At the r2SCAN's bands fitted to HSE06's (with spin-orbit coupling) level, SrCdO2 [Pnma] shows a HSE06+SOC band gap of the bands used (negative for band overlap) of 2.01 eV. At the r2SCAN's bands fitted to HSE06's (with spin-orbit coupling) level, loellingite FeAs2 shows a HSE06+SOC band gap of the bands used (negative for band overlap) of 1.29 eV. According to r2SCAN's bands fitted to HSE06's (with spin-orbit coupling), Ca2AgTaO6 [P2_1/m] has a HSE06+SOC band gap of the bands used (negative for band overlap) of 1.67 eV. According to r2SCAN's bands fitted to HSE06's (with spin-orbit coupling), In4S3 [C2/m] (temperature: 600, bands: hse06, doping: 19) has a HSE06+SOC band gap of the bands used (negative for band overlap) of 1.09 eV.